Simulation summary

Experiment gives Mg2Ge (Fm-3m) a hole mass of 0.31 m_e (CaF2 type, single value for the two degenerate upper valence bands). Within HSE06 with spin-orbit coupling where it matters, averaged at 300 K, over all directions, antifluorite Mg2Ge (space group Fm-3m) is found to have a mean hole mass in HSE06 of 0.42 mₑ.

The (20-1) surface of Hg2InBi5 (space group Cm, #8) was studied in r2SCAN+rVV10, where its surface energy equals 0.43 J/m2.

Within DFT (r2SCAN), Ta2NbC3 (space group P-3m1, #164) is found to have a net magnetic moment of 0.00 μB/atom.

Within r2SCAN+rVV10, Au2SnSe3 (space group Cc) is found to have a bulk modulus of 25 GPa.